{"compound": "monoclinic europium vanadium oxide EuV2O6", "space_group": "C2/m", "method": "r²SCAN", "local magnetic moment on Eu [μB]": 6.32, "local magnetic moment on V [μB]": 0.22}
{"compound": "cubic silver manganese zirconium oxide Ag3Mn4ZrO12", "space_group": "Im-3", "method": "r2SCAN+U", "local magnetic moment on Ag [μB]": -0.38, "local magnetic moment on Mn [μB]": 3.08, "local magnetic moment on Zr [μB]": 0.04, "local magnetic moment on O [μB]": -0.16}
{"compound": "orthorhombic silver bismuth copper oxide AgBiCuO4", "space_group": "Imma", "method": "r²SCAN", "local magnetic moment on Cu [μB]": 0.63}
{"compound": "rhombohedral potassium cerium protactinium sulfide K3Ce3PaS8", "space_group": "R-3m", "method": "r2SCAN+rVV10", "local magnetic moment on Ce [μB]": 1.00, "local magnetic moment on Pa [μB]": 0.88}
{"compound": "TiFePd14", "space_group": "P4/mmm", "method": "r²SCAN", "local magnetic moment on Ti [μB]": -0.20, "local magnetic moment on Fe [μB]": 3.58}
{"compound": "orthorhombic Fe3Rh3Pd2 intermetallic", "space_group": "Immm", "method": "r²SCAN", "local magnetic moment on Pd [μB]": 0.39}
{"compound": "monoclinic niobium nickel germanide Nb2NiGe", "space_group": "P2_1/m", "method": "r²SCAN", "local magnetic moment on Ni [μB]": 0.24}
{"compound": "FeRhS4", "space_group": "P21/c", "method": "r²SCAN", "local magnetic moment on Fe [μB]": 0.50, "local magnetic moment on Rh [μB]": 0.28}